Simulation summary

Crystal & Symmetry & System & Functional & Remark & Substitutional energy [eV] \\
\hline
Ca$_2$Al$_2$Se$_5$ & P$\bar{3}$m1 & Zn substituting for Al, sublattice concentration 1/8 & PBEsol+D3(BJ) & doubtful: it includes the strain energy of another functional's geometry & 1.15 \\